Simulation summary

r²SCAN+rVV10 predicts that the (102) facet of triclinic C7H6CuMo2N4O7 (space group P-1) (outermost layer O, subsurface O and OH) has an outward displacement of the outermost O atoms relative to the slab centre of 0.06 Å.

r²SCAN with HSE06 band edges predicts that a F-on-O substitution (F_O) in monoclinic indium orthoniobate (space group C2/m) (4i site at (0.13, 0, 0.99)) (remark: further charges may be stable) has an emission FWHM at room temperature for hole capture in charge state 0 of 0.57 eV.

r²SCAN+rVV10 with HSE06 band edges predicts that a Se-on-Cd antisite (Se_Cd) in monoclinic Cd3Se2S (space group Cc) (Wyck. 4a, frac. coords. 0.0 0.24 0.51) (remark: further charges may be stable) has a zero-phonon line energy E_ZPL for capture of an electron by the defect with charge +1 of 1.10 eV, a lattice relaxation energy for electron capture by the +1 charge state of 0.50 eV, an avg. phonon energy (e⁻ capture at q = +1) of 19 meV, a classical NMP barrier (e⁻ capture, initial charge state +1) of 0.18 eV, a vertical emission energy for radiative electron capture by the +1 state of 0.60 eV and a PL FWHM (300 K, electron capture, initial charge +1) of 0.39 eV.

r²SCAN gives cubic manganese indium carbide (Mn3InC) (space group Pm-3m) a net magnetization of 0.00 μ_B/atom.